{"compound": "first TS in the aqueous-phase, NH3-promoted hydrolysis of the Si-Ge bond of SiGe modeled as the cluster SiH3-GeH3", "system": "3 further explicit waters, etchant at 1 mol/L, direct path with no adduct; at this point: Si-O forms, Si-Ge breaks and H transfer", "method": "B3LYP-D4/C-PCM", "silicon–germanium separation along the bond to the leaving group [Å]": 2.551, "imaginary frequency magnitude [cm⁻¹]": 796, "interatomic distance r(Si-O) for the developing bond [Å]": 1.929, "bond angle between the attacking and departing groups [degrees]": 177}
{"compound": "INT1 for aqueous OH⁻/N(CH3)4⁺-mediated Si–Ge cleavage in SiH(GeH3)2–GeH3 (SiGe cluster model)", "system": "3 further explicit waters, etchant at 1 mol/L, its parts already together, associative path; at this point: adduct", "method": "B3LYP-D4/C-PCM", "silicon–germanium separation along the bond to the leaving group [Å]": 2.385, "new-bond length d(Si–O) [Å]": 1.770, "∠(new ligand–central atom–leaving group) [degrees]": 102}
{"compound": "transition state of the first step in aqueous-phase Si-Ge cleavage of the SiGe model compound SiH2(GeH3)-GeH3 by F⁻", "system": "2 further explicit waters, etchant at 1 mol/L, associative path; at this point: Si-F forms", "method": "B3LYP-D4/C-PCM", "silicon–germanium separation along the bond to the leaving group [Å]": 2.383, "imaginary frequency magnitude [cm⁻¹]": 90, "interatomic distance r(Si-F) for the developing bond [Å]": 2.375, "bond angle between the attacking and departing groups [degrees]": 78}